First-principles data

## Th₄YN₅ (R3̄m)
r²SCAN results
r2SCAN full-QHA average linear CTE at 300 K: 7.5 ×10⁻⁶ K⁻¹
degree of cancellation of the positive thermal expansivity contribution by negative-γ phonon modes at T = 300 K (r2SCAN meta-GGA): 0.00 %
average αK_T from 300 to 1000 K calculated with r²SCAN: 4.23 MPa/K

## NbTiCN (R3m)
r²SCAN results
cell volume per atom: 10 Å3/atom

## BeB4 (I4/m)
r²SCAN results
energy width of the hyperbolic regime: 0.00 eV
CIE 1976 a,b chroma: 3
lightness L*: 94
a* (CIE 1976 L*a*b*): 1
yellowness (b*): 2
lowest of the three principal plasma energies: 13.21 eV

## Mg₂Ga₂WO₆H₂Se₂ (P3m1)
r2SCAN+rVV10 results
theoretical density: 5.74 g/cc
energy relative to competing phases: 85 meV per atom
E_coh: 4.84 eV atom⁻¹

## GaNaSb₄ (F222)
HSE results
theoretical smallest valence-to-conduction band separation at the same k-point: 1.13 eV

## MnNdB₄ (Pbam), (1 1 0) facet
r²SCAN results
work function: 3.2 eV

## CsVN2 (C2/c)
r²SCAN results
bulk modulus: 34 GPa

## BiNb₉ (P4/nmm), (0 0 1) facet
r²SCAN results
work function: 4.1 eV

## Gd2TiO5 (Pnma), (010) surface
r²SCAN results
γ_surf: 1.1 J/m^2

## NaCl-type gallium nitride
r2SCANh results
magnetic moment per atom: 0.0 μB/atom

## VZrPbNaO₆ (R3m)
a fit to the RPA's screening (on r2SCAN's bands) results
inverse screening length: 1.36 Å⁻¹

## BiZnSb (P4₁2₁2), (0 0 1) facet
r²SCAN results
IP: 4.3 eV

## famatinite In₀.₂₅Ga₀.₇₅As
r2SCAN+rVV10 results
shear modulus: 42 GPa
E: 104 GPa

## CuAg₂AsSe₂S₂ (Pmn2₁), (1 2 0) facet
r2SCAN+rVV10 results
IP: 5.3 eV

## CuCsPTeSe₂ (P2₁/c)
r²SCAN results
cell volume per atom: 31 Å3/atom

## ZrBa₄Sb₄ (P1̄)
r²SCAN results
shear modulus: 11 GPa
E: 29 GPa